According to r2SCAN, Hf12O23 (Cm) has an enthalpy of formation of -3.7 eV per atom.
At the HSE06, as a correction to r2SCAN+rVV10 level, the (01-12) surface of CsRb2K(TeO3)2 (P-3) (against: Si) shows an ionisation energy calculated with HSE06 of 4.91 eV and a HSE06 electron affinity of 0.07 eV.
At the r2SCAN level, BeAs<sub>2</sub>O<sub>6</sub> (#136) shows a V/N of 9 Å^3/atom.
According to r2SCAN, Cu<sub>2</sub>Sc<sub>2</sub>O<sub>5</sub> (#33) has a ρ of 4.89 g cm⁻³, an energy above the lowest-energy combination of other phases of 40 meV per atom and a cohesive energy E<sub>c</sub> of 5.78 eV per atom.
At the r2SCAN+rVV10 level, RbGdSi(CN<sub>2</sub>)<sub>4</sub> (#82) shows a V/N of 15 Å^3/atom.
According to HSE06, ZrPtAu<sub>2</sub> (#59) has a computed electronic band gap of 0.0 eV.
At the r2SCAN+rVV10 level, the KW<sub>4</sub>N<sub>5</sub> (110) surface (#123) shows a work function Φ of 4.0 eV.
According to r2SCAN, Mn5GeB2 (I4/mcm) has a bulk elastic modulus of 127 GPa.
According to r2SCAN+U, La<sub>2</sub>CrO<sub>6</sub> (#15) has an enthalpy of formation of -3.0 eV per atom.
At the r2SCAN+rVV10 level, the (1-30) surface of Pb6La2HfSn2Te13 (P-1) shows an IP of 4.8 eV.
At the r2SCAN+rVV10 level, K2Br (P63/mmc) shows a computed electronic band gap of 0.0 eV.
At the r2SCAN level, Ir<sub>9</sub>O (#63) shows an enthalpy of formation of 0.1 eV per atom.